Simulation summary

When the first transition state in the aqueous oxidation of the Si-Sb bond of SiH2(OH)-SbH2 (a cluster model of antimony-doped silicon) by H2O2 with NH3 (3 further explicit waters, etchant at 1 mol/L, its parts already together, multistep oxidation; at this point: Si-O forms) is calculated with B3LYP-D4/C-PCM, the length of the Si–Sb bond to the leaving group is 2.619 Å, the unsigned wavenumber of the imaginary mode is 108 cm⁻¹, the bond-forming Si–O distance is 2.295 Å and the angle between the incoming and leaving groups at the reaction center is 79 °.